formula  case  theory  remark  Bader charge of C (ground state) [e]  Bader charge of C (with the core hole, counting its charge) [e]  adsorbate's gain of Bader electrons with the core hole (which overstates the charge transfer)  range of the initial-state C 1s shifts over the like atoms (highest less lowest) [eV]
(101)-oriented α-cristobalite SiO2 with surface concentrations of 2.4 × 10¹⁴ OSi(CH3)3/cm² and 2.4 × 10¹⁴ OH/cm²  C atom (in a molecule with no bond to the surface; bonded to 4 C; one of 2 alike) of intact adsorbed 2,2,6,6-tetramethyl-3,5-heptanedione (enol), surface concentration Γ = 0.61 nm⁻²  r2SCAN on r2SCAN+rVV10 geometries  one of several forms of this termination  0.07  -0.99  0.06  0.32